Relaxed structures from a DFT study of these cases:
- H2 adsorbed on a full inhibitor layer of 1-hexyne (bound by BuCCH → C6H9* + ½ H2; 5.6 per nm²) on bare TiN(100)
- the reaction C6H9* + H2 → BuCCH + H* at a full inhibitor layer of 1-hexyne (bound by BuCCH → C6H9* + ½ H2; 5.6 per nm²) on bare TiN(100)

They can include metastable forms and reference structures, such as a clean host or a free molecule. Learned potentials proposed many of the starting structures, and made any amorphous part.

A slab (C60H90N80Ti80), relaxed in r2SCAN+rVV10 with the first 80 atoms held:
310
Lattice="13.3585 0 0 0 13.3585 0 0 0 30" pbc="T T F"
N 0 0 6
N 6.679 0 6
Ti 4.676 0.668 6
Ti 11.355 0.668 6
N 2.672 1.336 6
N 9.351 1.336 6
Ti 0.668 2.004 6
Ti 7.347 2.004 6
N 5.343 2.672 6
N 12.023 2.672 6
Ti 3.34 3.34 6
Ti 10.019 3.34 6
N 1.336 4.008 6
N 8.015 4.008 6
Ti 6.011 4.676 6
Ti 12.691 4.676 6
N 4.008 5.343 6
N 10.687 5.343 6
Ti 2.004 6.011 6
Ti 8.683 6.011 6
N 0 6.679 6
N 6.679 6.679 6
Ti 4.676 7.347 6
Ti 11.355 7.347 6
N 2.672 8.015 6
N 9.351 8.015 6
Ti 0.668 8.683 6
Ti 7.347 8.683 6
N 5.343 9.351 6
N 12.023 9.351 6
Ti 3.34 10.019 6
Ti 10.019 10.019 6
N 1.336 10.687 6
N 8.015 10.687 6
Ti 6.011 11.355 6
Ti 12.691 11.355 6
N 4.008 12.023 6
N 10.687 12.023 6
Ti 2.004 12.691 6
Ti 8.683 12.691 6
Ti 0 0 8.112
Ti 6.679 0 8.112
N 4.676 0.668 8.112
N 11.355 0.668 8.112
Ti 2.672 1.336 8.112
Ti 9.351 1.336 8.112
N 0.668 2.004 8.112
N 7.347 2.004 8.112
Ti 5.343 2.672 8.112
Ti 12.023 2.672 8.112
N 3.34 3.34 8.112
N 10.019 3.34 8.112
Ti 1.336 4.008 8.112
Ti 8.015 4.008 8.112
N 6.011 4.676 8.112
N 12.691 4.676 8.112
Ti 4.008 5.343 8.112
Ti 10.687 5.343 8.112
N 2.004 6.011 8.112
N 8.683 6.011 8.112
Ti 0 6.679 8.112
Ti 6.679 6.679 8.112
N 4.676 7.347 8.112
N 11.355 7.347 8.112
Ti 2.672 8.015 8.112
Ti 9.351 8.015 8.112
N 0.668 8.683 8.112
N 7.347 8.683 8.112
Ti 5.343 9.351 8.112
Ti 12.023 9.351 8.112
N 3.34 10.019 8.112
N 10.019 10.019 8.112
Ti 1.336 10.687 8.112
Ti 8.015 10.687 8.112
N 6.011 11.355 8.112
N 12.691 11.355 8.112
Ti 4.008 12.023 8.112
Ti 10.687 12.023 8.112
N 2.004 12.691 8.112
N 8.683 12.691 8.112
N 6.677 0.002 10.248
Ti 4.674 0.672 10.235
Ti 11.352 0.668 10.234
N 2.67 1.337 10.249
Ti 0.668 2.007 10.234
Ti 7.343 2.004 10.233
N 12.021 2.672 10.248
Ti 3.335 3.34 10.233
Ti 10.018 3.342 10.233
N 8.014 4.009 10.247
Ti 6.013 4.678 10.233
Ti 12.688 4.675 10.231
N 4.008 5.344 10.248
N 10.685 5.346 10.249
Ti 2.006 6.014 10.232
Ti 8.68 6.013 10.231
N 0.001 6.679 10.248
Ti 4.671 7.349 10.231
Ti 11.358 7.349 10.23
N 9.353 8.016 10.247
Ti 0.665 8.682 10.232
Ti 7.351 8.687 10.23
N 5.345 9.352 10.249
Ti 3.341 10.024 10.231
Ti 10.019 10.022 10.231
Ti 6.012 11.357 10.232
Ti 12.691 11.358 10.236
N 10.686 12.024 10.248
Ti 2.001 12.691 10.234
Ti 8.682 12.694 10.234
N 13.357 0.002 10.252
N 9.349 1.339 10.251
N 5.34 2.675 10.251
N 1.334 4.011 10.251
N 6.678 6.684 10.25
N 2.671 8.019 10.251
N 12.023 9.354 10.25
N 1.335 10.687 10.253
N 8.015 10.691 10.25
N 4.007 12.026 10.251
Ti 13.356 0.006 12.258
N 4.677 0.677 12.318
N 11.344 0.658 12.309
Ti 9.347 1.341 12.256
N 0.673 2.01 12.316
N 7.336 1.996 12.313
Ti 5.337 2.681 12.257
N 3.328 3.33 12.313
N 10.028 3.346 12.311
Ti 1.332 4.015 12.258
N 6.024 4.682 12.309
N 12.676 4.663 12.305
Ti 10.683 5.351 12.254
N 2.021 6.017 12.307
N 8.672 6.005 12.31
Ti 6.677 6.69 12.256
N 4.664 7.338 12.308
N 11.376 7.349 12.305
Ti 2.669 8.024 12.258
N 0.655 8.669 12.308
N 7.37 8.688 12.301
Ti 12.024 9.351 12.255
N 3.364 10.023 12.305
N 10.012 10.01 12.312
Ti 8.014 10.694 12.255
N 6.003 11.346 12.314
N 12.701 11.358 12.337
Ti 4.009 12.027 12.256
N 1.993 12.678 12.314
N 8.682 12.7 12.319
Ti 6.674 0.018 12.514
Ti 2.666 1.351 12.514
Ti 12.016 2.688 12.508
Ti 8.01 4.026 12.503
Ti 4.004 5.36 12.504
Ti 13.357 6.69 12.505
Ti 9.347 8.033 12.501
Ti 5.341 9.365 12.5
Ti 1.333 10.701 12.51
Ti 10.683 12.03 12.502
C 8.101 3.775 14.543
C 4.123 5.066 14.542
C 0.153 6.333 14.533
C 9.524 7.756 14.533
C 5.54 9.024 14.525
C 1.537 10.334 14.53
C 2.67 1.092 14.558
C 12.059 2.417 14.551
C 10.643 11.832 14.55
C 6.651 13.153 14.56
C 4.369 4.375 15.528
C 0.427 5.619 15.496
C 9.867 7.067 15.491
C 5.9 8.312 15.461
C 1.868 9.607 15.465
C 2.761 0.437 15.594
C 12.2 1.733 15.562
C 8.315 3.104 15.55
C 6.688 12.541 15.624
C 10.605 11.429 15.709
H 6.987 6.671 16.128
H 2.821 7.877 16.111
H 1.365 3.915 16.222
H 10.917 5.416 16.182
H 5.262 2.664 16.288
H 9.164 1.395 16.355
H 12.984 13.357 16.365
C 6.31 7.434 16.537
C 2.243 8.708 16.538
H 3.488 12.076 16.483
C 4.65 3.502 16.649
C 0.732 4.73 16.599
C 10.248 6.193 16.579
H 7.39 10.86 16.597
C 12.384 0.855 16.7
C 8.563 2.251 16.693
C 6.779 11.742 16.829
C 2.897 12.957 16.767
H 13.161 4.247 16.926
H 9.353 5.662 16.927
H 5.429 6.887 16.894
H 1.331 8.253 16.947
H 11.411 0.433 16.986
H 7.61 1.823 17.028
H 3.708 3.049 16.986
H 12.347 9.678 17.023
H 1.912 12.56 17.048
C 10.611 10.959 17.078
H 5.786 11.346 17.083
H 9.925 10.104 17.168
H 7.932 8.589 17.35
H 3.982 9.754 17.252
H 11.876 7.325 17.421
H 12.713 11.348 17.381
H 10.24 3.31 17.53
H 6.326 4.556 17.494
H 2.387 5.8 17.463
H 0.676 1.874 17.628
C 11.998 10.547 17.59
H 4.532 0.659 17.674
C 6.995 8.147 17.708
C 3.047 9.361 17.666
H 10.212 11.742 17.738
C 5.355 4.177 17.83
C 1.421 5.402 17.791
C 10.929 6.892 17.761
H 8.346 12.882 17.759
C 13.049 1.497 17.919
C 9.266 2.938 17.867
C 3.548 0.283 17.973
H 6.364 8.975 18.046
C 7.376 12.464 18.041
H 4.771 5.048 18.149
H 0.822 6.26 18.117
H 10.301 7.725 18.094
H 2.487 10.216 18.057
H 12.462 2.366 18.237
H 8.684 3.815 18.172
H 2.955 1.16 18.258
H 6.741 13.316 18.31
H 3.978 7.575 18.415
H 7.895 6.374 18.522
H 2.196 3.578 18.617
H 11.774 5.088 18.556
H 10.02 1.127 18.737
H 6.108 2.352 18.674
H 0.412 13.011 18.743
C 3.342 8.382 18.795
C 11.165 5.927 18.915
C 7.269 7.204 18.871
H 8.114 10.657 18.926
H 4.273 11.827 18.856
C 5.535 3.227 19.006
C 1.615 4.443 18.958
C 13.184 0.517 19.076
C 9.438 2.002 19.054
H 2.408 7.902 19.107
H 0.423 9.06 19.088
C 11.972 10.248 19.082
H 10.206 5.492 19.216
H 6.324 6.75 19.194
C 7.537 11.535 19.236
C 3.688 12.701 19.161
H 12.192 0.125 19.336
H 4.555 2.844 19.312
H 0.64 4.047 19.264
H 11.275 9.425 19.275
H 8.457 1.616 19.351
H 2.698 12.316 19.436
H 0.673 10.744 19.536
H 6.551 11.157 19.534
C 13.345 9.899 19.635
H 11.57 11.117 19.617
H 4.937 9.52 19.731
H 8.877 8.357 19.768
H 7.209 4.258 19.926
H 3.285 5.476 19.884
H 12.796 7.006 19.857
H 11.093 3.054 19.989
C 3.997 9.034 20.004
H 5.329 0.377 20.132
H 1.464 1.528 20.073
C 11.834 6.563 20.124
C 7.933 7.887 20.059
C 6.226 3.867 20.201
C 2.303 5.08 20.157
H 9.219 12.537 20.166
C 0.475 1.128 20.309
C 10.11 2.655 20.253
H 3.345 9.798 20.436
C 8.216 12.19 20.429
C 4.336 13.351 20.376
H 11.213 7.356 20.547
H 7.291 8.67 20.47
H 9.512 3.487 20.634
H 5.64 4.701 20.594
H 1.713 5.911 20.553
H 3.74 0.832 20.742
H 13.233 1.952 20.703
H 13.302 9.624 20.691
H 4.217 8.301 20.784
H 7.652 13.057 20.783
H 12.014 5.827 20.911
H 8.149 7.175 20.859
H 6.367 3.148 21.012
H 2.447 4.358 20.964
H 0.594 0.391 21.106
H 10.247 1.942 21.07
H 4.447 12.638 21.196
H 8.313 11.492 21.263

A slab (C60H92N80Ti80), relaxed in r2SCAN+rVV10 with the first 80 atoms held:
312
Lattice="13.3585 0 0 0 13.3585 0 0 0 30" pbc="T T F"
N 0 0 6
N 6.679 0 6
Ti 4.676 0.668 6
Ti 11.355 0.668 6
N 2.672 1.336 6
N 9.351 1.336 6
Ti 0.668 2.004 6
Ti 7.347 2.004 6
N 5.343 2.672 6
N 12.023 2.672 6
Ti 3.34 3.34 6
Ti 10.019 3.34 6
N 1.336 4.008 6
N 8.015 4.008 6
Ti 6.011 4.676 6
Ti 12.691 4.676 6
N 4.008 5.343 6
N 10.687 5.343 6
Ti 2.004 6.011 6
Ti 8.683 6.011 6
N 0 6.679 6
N 6.679 6.679 6
Ti 4.676 7.347 6
Ti 11.355 7.347 6
N 2.672 8.015 6
N 9.351 8.015 6
Ti 0.668 8.683 6
Ti 7.347 8.683 6
N 5.343 9.351 6
N 12.023 9.351 6
Ti 3.34 10.019 6
Ti 10.019 10.019 6
N 1.336 10.687 6
N 8.015 10.687 6
Ti 6.011 11.355 6
Ti 12.691 11.355 6
N 4.008 12.023 6
N 10.687 12.023 6
Ti 2.004 12.691 6
Ti 8.683 12.691 6
Ti 0 0 8.112
Ti 6.679 0 8.112
N 4.676 0.668 8.112
N 11.355 0.668 8.112
Ti 2.672 1.336 8.112
Ti 9.351 1.336 8.112
N 0.668 2.004 8.112
N 7.347 2.004 8.112
Ti 5.343 2.672 8.112
Ti 12.023 2.672 8.112
N 3.34 3.34 8.112
N 10.019 3.34 8.112
Ti 1.336 4.008 8.112
Ti 8.015 4.008 8.112
N 6.011 4.676 8.112
N 12.691 4.676 8.112
Ti 4.008 5.343 8.112
Ti 10.687 5.343 8.112
N 2.004 6.011 8.112
N 8.683 6.011 8.112
Ti 0 6.679 8.112
Ti 6.679 6.679 8.112
N 4.676 7.347 8.112
N 11.355 7.347 8.112
Ti 2.672 8.015 8.112
Ti 9.351 8.015 8.112
N 0.668 8.683 8.112
N 7.347 8.683 8.112
Ti 5.343 9.351 8.112
Ti 12.023 9.351 8.112
N 3.34 10.019 8.112
N 10.019 10.019 8.112
Ti 1.336 10.687 8.112
Ti 8.015 10.687 8.112
N 6.011 11.355 8.112
N 12.691 11.355 8.112
Ti 4.008 12.023 8.112
Ti 10.687 12.023 8.112
N 2.004 12.691 8.112
N 8.683 12.691 8.112
N 6.679 0.001 10.247
Ti 4.676 0.671 10.233
Ti 11.354 0.668 10.234
N 2.671 1.336 10.247
Ti 0.669 2.007 10.231
Ti 7.345 2.005 10.232
N 12.023 2.672 10.247
Ti 3.337 3.339 10.231
Ti 10.019 3.34 10.23
N 1.335 4.011 10.25
N 8.015 4.008 10.247
Ti 6.011 4.679 10.232
Ti 12.688 4.675 10.23
N 4.007 5.344 10.248
Ti 2.006 6.014 10.231
Ti 8.681 6.011 10.23
N 0 6.68 10.249
N 6.679 6.683 10.25
Ti 4.675 7.348 10.229
Ti 11.359 7.36 10.239
N 9.351 8.016 10.249
Ti 0.658 8.688 10.238
Ti 7.348 8.688 10.231
N 5.344 9.352 10.247
N 12.022 9.354 10.234
Ti 3.341 10.022 10.232
Ti 10.027 10.018 10.241
Ti 12.687 11.347 10.247
Ti 6.009 11.357 10.23
Ti 2 12.692 10.232
Ti 8.684 12.693 10.234
N 13.356 0 10.252
N 9.35 1.338 10.251
N 5.342 2.675 10.25
N 10.686 5.348 10.25
N 2.67 8.019 10.25
N 1.335 10.688 10.251
N 8.017 10.69 10.251
N 4.006 12.026 10.251
N 10.687 12.023 10.252
Ti 13.356 0.006 12.258
N 4.683 0.675 12.315
N 11.345 0.661 12.311
Ti 9.348 1.344 12.257
N 0.678 2.009 12.313
N 7.337 1.995 12.309
Ti 5.341 2.678 12.255
N 3.33 3.33 12.309
N 10.03 3.345 12.312
Ti 1.335 4.011 12.254
N 6.023 4.681 12.313
N 12.682 4.665 12.31
Ti 10.686 5.35 12.255
N 2.016 6.016 12.314
N 8.671 5.999 12.306
Ti 6.677 6.685 12.255
N 4.666 7.337 12.308
N 11.362 7.344 12.313
Ti 2.671 8.022 12.255
N 0.667 8.674 12.31
N 7.357 8.689 12.312
Ti 12.025 9.345 12.279
N 3.353 10.024 12.312
N 10.007 10.011 12.32
Ti 8.014 10.693 12.256
N 6.003 11.346 12.31
N 12.698 11.364 12.337
Ti 4.009 12.03 12.256
N 1.996 12.684 12.309
N 8.686 12.699 12.317
Ti 6.676 0.016 12.51
Ti 2.668 1.35 12.51
Ti 12.019 2.688 12.506
Ti 8.012 4.024 12.505
Ti 4.003 5.36 12.505
Ti 0.003 6.685 12.497
Ti 9.338 8.028 12.501
Ti 5.34 9.367 12.505
Ti 1.342 10.706 12.509
Ti 10.678 12.043 12.513
H 12.128 8.867 14.368
H 12 9.619 14.401
C 12.089 2.427 14.547
C 8.092 3.747 14.543
C 4.085 5.086 14.544
C 0.071 6.432 14.543
C 9.384 7.731 14.54
C 5.42 9.089 14.542
C 2.718 1.094 14.552
C 1.465 10.461 14.55
C 10.64 11.864 14.574
C 6.694 13.129 14.553
C 2.839 0.452 15.592
C 12.236 1.778 15.579
C 8.259 3.082 15.562
C 4.256 4.423 15.564
C 0.236 5.775 15.567
C 9.548 7.071 15.563
C 5.585 8.425 15.562
C 1.607 9.812 15.583
C 6.775 12.497 15.603
C 10.66 11.282 15.655
H 8.898 1.295 16.394
H 4.885 2.632 16.389
H 0.855 3.984 16.398
H 10.204 5.296 16.405
H 6.235 6.644 16.394
H 2.16 8.008 16.434
H 12.843 13.353 16.438
H 11.024 9.458 16.549
H 7.344 10.727 16.506
H 3.429 12.035 16.473
C 8.449 2.24 16.726
C 4.452 3.582 16.726
C 0.429 4.939 16.734
C 9.751 6.241 16.732
C 5.779 7.586 16.726
C 12.404 0.95 16.755
C 1.759 8.978 16.757
C 6.889 11.683 16.796
C 2.984 12.991 16.778
C 10.754 10.477 16.857
H 7.465 1.968 17.129
H 3.471 3.322 17.146
H 8.773 5.966 17.15
H 4.797 7.306 17.132
H 11.412 0.695 17.153
H 12.806 4.687 17.157
H 0.765 8.76 17.173
H 5.883 11.427 17.157
H 1.986 12.736 17.16
H 9.765 10.384 17.326
H 10.308 3.058 17.439
H 6.33 4.385 17.408
H 2.313 5.736 17.402
H 11.605 7.101 17.403
H 7.629 8.433 17.428
H 3.649 9.754 17.434
H 12.739 11.109 17.403
H 4.827 0.462 17.516
H 0.906 1.761 17.469
H 8.709 12.532 17.566
C 9.307 2.857 17.836
C 5.333 4.191 17.822
C 1.319 5.545 17.824
C 10.617 6.878 17.823
C 6.634 8.212 17.833
C 3.821 0.258 17.899
C 13.261 1.567 17.865
C 2.654 9.566 17.854
C 11.765 10.984 17.892
C 7.701 12.313 17.933
H 12.844 2.54 18.146
H 8.885 3.826 18.122
H 4.924 5.162 18.118
H 0.914 6.516 18.123
H 10.179 7.837 18.119
H 6.196 9.17 18.129
H 3.392 1.227 18.174
H 2.255 10.537 18.162
H 11.46 11.976 18.239
H 7.257 13.275 18.208
H 5.84 2.314 18.733
H 1.822 3.662 18.723
H 11.168 5.011 18.73
H 7.173 6.34 18.738
H 3.166 7.679 18.742
H 12.235 9.061 18.715
H 9.807 0.985 18.761
H 4.332 11.755 18.838
H 0.397 13.056 18.797
H 8.174 10.434 18.855
C 5.432 3.284 19.04
C 1.426 4.633 19.038
C 10.752 5.975 19.042
C 6.748 7.301 19.047
C 13.342 0.668 19.09
C 9.391 1.954 19.058
C 2.757 8.644 19.06
C 11.895 10.037 19.076
C 3.896 12.718 19.125
C 7.772 11.407 19.154
H 8.377 1.745 19.417
H 4.422 3.076 19.413
H 0.418 4.433 19.423
H 9.751 5.755 19.434
H 5.741 7.076 19.42
H 1.747 8.43 19.434
H 12.327 0.463 19.451
H 10.903 9.867 19.513
H 6.755 11.21 19.516
H 2.878 12.493 19.468
H 0.486 10.719 19.74
H 7.295 4.075 19.826
H 3.304 5.406 19.804
H 12.617 6.797 19.789
H 8.595 8.128 19.835
H 4.615 9.445 19.844
H 1.831 1.472 19.898
H 11.239 2.758 19.866
H 5.719 0.186 19.967
H 9.643 12.157 19.956
C 0.811 1.257 20.225
C 10.219 2.54 20.193
C 6.278 3.861 20.166
C 2.289 5.2 20.156
C 11.61 6.569 20.15
C 7.584 7.889 20.176
C 3.604 9.213 20.189
C 12.846 10.542 20.151
C 8.616 11.976 20.286
C 4.695 13.316 20.274
H 5.852 4.796 20.538
H 1.877 6.137 20.538
H 11.178 7.498 20.529
H 4.244 0.887 20.629
H 0.377 2.192 20.585
H 9.784 3.474 20.556
H 7.139 8.812 20.558
H 3.17 10.136 20.582
H 12.495 11.484 20.58
H 8.214 12.926 20.644
H 10.281 1.849 21.037
H 6.348 3.167 21.006
H 2.364 4.501 20.992
H 11.707 5.878 20.99
H 7.672 7.19 21.01
H 3.69 8.505 21.017
H 12.947 9.82 20.965
H 0.872 0.568 21.07
H 8.656 11.288 21.134
H 4.749 12.627 21.12

A slab (C60H90N80Ti80), relaxed in r2SCAN+rVV10 with the first 80 atoms held:
310
Lattice="13.3585 0 0 0 13.3585 0 0 0 30" pbc="T T F"
N 0 0 6
N 6.679 0 6
Ti 4.676 0.668 6
Ti 11.355 0.668 6
N 2.672 1.336 6
N 9.351 1.336 6
Ti 0.668 2.004 6
Ti 7.347 2.004 6
N 5.343 2.672 6
N 12.023 2.672 6
Ti 3.34 3.34 6
Ti 10.019 3.34 6
N 1.336 4.008 6
N 8.015 4.008 6
Ti 6.011 4.676 6
Ti 12.691 4.676 6
N 4.008 5.343 6
N 10.687 5.343 6
Ti 2.004 6.011 6
Ti 8.683 6.011 6
N 0 6.679 6
N 6.679 6.679 6
Ti 4.676 7.347 6
Ti 11.355 7.347 6
N 2.672 8.015 6
N 9.351 8.015 6
Ti 0.668 8.683 6
Ti 7.347 8.683 6
N 5.343 9.351 6
N 12.023 9.351 6
Ti 3.34 10.019 6
Ti 10.019 10.019 6
N 1.336 10.687 6
N 8.015 10.687 6
Ti 6.011 11.355 6
Ti 12.691 11.355 6
N 4.008 12.023 6
N 10.687 12.023 6
Ti 2.004 12.691 6
Ti 8.683 12.691 6
Ti 0 0 8.112
Ti 6.679 0 8.112
N 4.676 0.668 8.112
N 11.355 0.668 8.112
Ti 2.672 1.336 8.112
Ti 9.351 1.336 8.112
N 0.668 2.004 8.112
N 7.347 2.004 8.112
Ti 5.343 2.672 8.112
Ti 12.023 2.672 8.112
N 3.34 3.34 8.112
N 10.019 3.34 8.112
Ti 1.336 4.008 8.112
Ti 8.015 4.008 8.112
N 6.011 4.676 8.112
N 12.691 4.676 8.112
Ti 4.008 5.343 8.112
Ti 10.687 5.343 8.112
N 2.004 6.011 8.112
N 8.683 6.011 8.112
Ti 0 6.679 8.112
Ti 6.679 6.679 8.112
N 4.676 7.347 8.112
N 11.355 7.347 8.112
Ti 2.672 8.015 8.112
Ti 9.351 8.015 8.112
N 0.668 8.683 8.112
N 7.347 8.683 8.112
Ti 5.343 9.351 8.112
Ti 12.023 9.351 8.112
N 3.34 10.019 8.112
N 10.019 10.019 8.112
Ti 1.336 10.687 8.112
Ti 8.015 10.687 8.112
N 6.011 11.355 8.112
N 12.691 11.355 8.112
Ti 4.008 12.023 8.112
Ti 10.687 12.023 8.112
N 2.004 12.691 8.112
N 8.683 12.691 8.112
N 6.678 0.002 10.248
Ti 4.674 0.672 10.234
Ti 11.352 0.667 10.233
N 2.67 1.336 10.249
Ti 0.668 2.006 10.235
Ti 7.344 2.004 10.233
N 12.021 2.671 10.247
Ti 3.336 3.339 10.233
Ti 10.019 3.342 10.232
N 8.015 4.008 10.247
Ti 6.012 4.679 10.232
Ti 12.688 4.674 10.231
N 4.008 5.343 10.248
N 10.685 5.346 10.25
Ti 2.006 6.014 10.231
Ti 8.68 6.012 10.231
N 0.001 6.678 10.248
Ti 4.672 7.348 10.231
Ti 11.358 7.349 10.23
N 9.353 8.015 10.247
Ti 0.666 8.684 10.231
Ti 7.351 8.686 10.229
N 5.345 9.352 10.249
Ti 3.341 10.023 10.231
Ti 10.019 10.021 10.232
Ti 6.011 11.358 10.232
Ti 12.692 11.357 10.236
N 10.687 12.023 10.248
Ti 2.001 12.691 10.235
Ti 8.683 12.694 10.234
N 13.357 0.002 10.252
N 9.349 1.339 10.251
N 5.341 2.675 10.251
N 1.334 4.01 10.251
N 6.678 6.683 10.25
N 2.671 8.019 10.25
N 12.023 9.354 10.251
N 1.336 10.687 10.253
N 8.015 10.691 10.25
N 4.007 12.026 10.251
Ti 13.355 0.006 12.258
N 4.676 0.677 12.317
N 11.344 0.658 12.308
Ti 9.348 1.342 12.257
N 0.672 2.011 12.317
N 7.336 1.997 12.312
Ti 5.339 2.68 12.257
N 3.327 3.33 12.312
N 10.027 3.346 12.313
Ti 1.332 4.015 12.258
N 6.023 4.683 12.31
N 12.677 4.663 12.305
Ti 10.684 5.351 12.255
N 2.02 6.017 12.307
N 8.672 6.005 12.311
Ti 6.677 6.689 12.257
N 4.663 7.337 12.307
N 11.376 7.349 12.306
Ti 2.669 8.024 12.257
N 0.655 8.668 12.308
N 7.371 8.687 12.301
Ti 12.024 9.351 12.256
N 3.364 10.022 12.305
N 10.012 10.01 12.313
Ti 8.014 10.693 12.256
N 6.004 11.345 12.314
N 12.701 11.357 12.338
Ti 4.008 12.027 12.256
N 1.994 12.678 12.314
N 8.682 12.699 12.32
Ti 6.674 0.018 12.513
Ti 2.666 1.351 12.515
Ti 12.017 2.688 12.508
Ti 8.009 4.027 12.505
Ti 4.003 5.361 12.507
Ti -0.001 6.689 12.507
Ti 9.348 8.032 12.504
Ti 5.341 9.365 12.499
Ti 1.333 10.7 12.511
Ti 10.683 12.03 12.503
C 8.083 3.776 14.546
C 4.109 5.069 14.544
C 0.144 6.329 14.534
C 9.529 7.747 14.534
C 5.539 9.015 14.522
C 1.536 10.331 14.53
C 2.659 1.094 14.559
C 12.042 2.418 14.551
C 10.643 11.833 14.55
C 6.638 13.154 14.559
C 4.335 4.377 15.534
C 0.4 5.611 15.498
C 9.862 7.052 15.492
C 5.895 8.297 15.455
C 1.864 9.595 15.459
C 2.71 0.448 15.603
C 12.137 1.742 15.572
C 8.263 3.107 15.559
C 6.652 12.543 15.624
C 10.609 11.432 15.709
H 6.971 6.647 16.12
H 2.813 7.858 16.096
H 1.286 3.881 16.233
H 10.863 5.37 16.184
H 5.168 2.641 16.307
H 9.026 1.366 16.381
H 12.761 13.314 16.404
C 6.299 7.414 16.53
C 2.237 8.689 16.527
H 3.306 12.046 16.51
C 0.682 4.72 16.606
C 10.222 6.17 16.581
H 7.263 10.829 16.6
C 12.255 0.875 16.727
C 8.472 2.256 16.712
C 4.589 3.505 16.663
C 6.709 11.748 16.834
C 2.8 12.979 16.79
H 13.097 4.27 16.94
H 9.312 5.668 16.934
H 5.414 6.872 16.884
H 1.324 8.234 16.933
H 11.251 0.558 17.039
H 3.633 3.091 17.008
H 12.264 9.583 17.019
H 7.5 1.88 17.055
C 10.614 10.973 17.082
H 5.697 11.416 17.104
H 1.79 12.675 17.101
H 3.978 9.728 17.247
H 9.877 10.166 17.198
H 7.928 8.555 17.347
H 12.744 11.233 17.336
H 11.898 7.231 17.421
H 10.203 3.237 17.534
H 6.307 4.504 17.493
H 2.374 5.741 17.458
H 4.532 0.57 17.642
H 0.651 1.755 17.61
C 11.982 10.483 17.575
C 6.986 8.122 17.703
C 3.041 9.335 17.659
H 10.279 11.788 17.741
H 8.348 12.811 17.728
C 5.323 4.165 17.835
C 1.397 5.377 17.791
C 10.929 6.849 17.76
C 12.998 1.476 17.922
C 9.213 2.92 17.877
C 3.53 0.271 17.969
H 6.36 8.955 18.038
C 7.364 12.444 18.031
H 4.774 5.062 18.145
H 0.828 6.257 18.112
H 10.34 7.716 18.08
H 2.481 10.189 18.052
H 12.501 2.402 18.231
H 8.678 3.83 18.17
H 3.01 1.192 18.255
H 6.778 13.328 18.308
H 3.962 7.541 18.403
H 7.859 6.336 18.518
H 2.102 3.53 18.631
H 11.675 5.013 18.581
H 6.002 2.32 18.696
H 9.858 1.078 18.765
C 3.331 8.352 18.785
H 0.186 12.94 18.774
C 11.11 5.887 18.926
C 7.247 7.177 18.867
H 8.043 10.614 18.913
H 4.162 11.789 18.87
C 5.469 3.222 19.02
C 1.56 4.422 18.966
C 13.058 0.509 19.097
C 9.336 1.991 19.075
H 2.395 7.878 19.098
H 0.348 8.929 19.072
C 11.966 10.214 19.073
H 10.128 5.505 19.226
H 6.297 6.741 19.194
C 7.501 11.512 19.226
C 3.628 12.697 19.168
H 4.475 2.884 19.335
H 0.571 4.069 19.281
H 11.227 9.436 19.293
H 12.037 0.227 19.384
H 8.335 1.671 19.385
H 0.698 10.605 19.485
H 6.504 11.173 19.534
H 2.62 12.371 19.454
C 13.327 9.8 19.611
H 11.623 11.115 19.596
H 4.937 9.476 19.722
H 8.877 8.305 19.756
H 7.188 4.193 19.921
H 3.272 5.402 19.871
H 12.796 6.874 19.87
H 1.45 1.372 20.04
H 11.063 2.943 19.982
C 3.992 8.997 19.994
H 5.33 0.296 20.112
C 11.805 6.5 20.132
C 7.927 7.852 20.051
H 9.227 12.454 20.141
C 6.192 3.845 20.205
C 2.28 5.043 20.154
C 0.432 1.077 20.305
C 10.059 2.615 20.26
H 3.347 9.766 20.427
C 8.214 12.145 20.412
C 4.32 13.325 20.369
H 1.723 5.897 20.549
H 11.232 7.341 20.532
H 7.299 8.646 20.463
H 9.521 3.489 20.634
H 5.643 4.707 20.593
H 3.773 0.842 20.729
H 13.282 1.963 20.693
H 13.286 9.546 20.672
H 4.207 8.262 20.774
H 7.685 13.032 20.77
H 11.926 5.769 20.934
H 8.134 7.139 20.852
H 6.308 3.13 21.023
H 2.403 4.323 20.966
H 0.495 0.347 21.114
H 10.155 1.905 21.085
H 8.293 11.445 21.247
H 4.401 12.618 21.197
